{"formula": "Ca3NF3", "sg": "P21/m", "xc": "r2SCAN", "remark": "doubtful", "hole mass (harmonic mean over directions) [m_e]": 1.859}
{"formula": "LiSeS₇", "sg": "Cm", "xc": "r2SCAN+D3(BJ)", "lowest optical phonon at the zone centre (negative if imaginary) [cm⁻¹]": -71.01}
{"formula": "ZrNb2CN2", "sg": "I4mm", "xc": "PBEsol", "elastic constant C33 [GPa]": 516.8, "elastic constant C44 [GPa]": 123.1, "Drude plasma energy (mean over directions) [eV]": 7.245, "Drude plasma energy (in the basal plane) [eV]": 8.732, "Drude plasma energy (along c) [eV]": 2.230, "resistivity times mean free path, ρλ (mean over directions) [10⁻¹⁶ Ω m²]": 8.018}
{"formula": "SbSeCl", "sg": "P2₁/m", "xc": "rVV10", "lowest optical phonon at the zone centre (negative if imaginary) [cm⁻¹]": 49.92}
{"formula": "Mo₃HfCN₃", "sg": "P4mm", "xc": "PBEsol", "volume [Å³/atom]": 10.4}
{"formula": "MgZn3S3Te", "sg": "P3m1", "xc": "PET-OMAD-S+D3(BJ) (machine-learned potential)", "bulk modulus [GPa]": 65}
{"formula": "Mg2Pd3Sb", "sg": "C2/m", "xc": "SevenNet-l3i5 (machine-learned potential)", "volume [Å³/atom]": 17.1}
{"formula": "TiW₂N₃", "sg": "R32", "xc": "OFR2", "density of states within about 0.4 eV of the Fermi level [states/eV per atom]": 0.332}
{"formula": "Be₈Se₇O", "sg": "P3m1", "xc": "PBEsol", "bulk modulus [GPa]": 87}
{"formula": "Hf2GaO", "sg": "P63/mmc", "xc": "r2SCAN", "density [g/cm³]": 12.09, "mean distance to the nearest neighbour [Å]": 2.448, "lattice constant a [Å]": 3.070, "lattice constant c [Å]": 14.90, "mean distance from the O site to its 6 nearest neighbours [Å]": 2.311}
{"formula": "Ba₄SrAu₂S₇O", "sg": "Cm", "xc": "r2SCAN", "remark": "without LO-TO splitting", "highest zone-center phonon frequency [cm-1]": 474}
{"formula": "NiPtF₆", "sg": "R-3", "case": "(10-10)-plane biaxial strain: -1.5%", "xc": "PBEsol", "net magnetic moment [μB/atom]": 0.25, "experimental value": "unstrained NiPtF6 (LiSbF6 type, R-3): saturation moment per atom 0.136 μB (4.2 K, magnetization vs 1/H)"}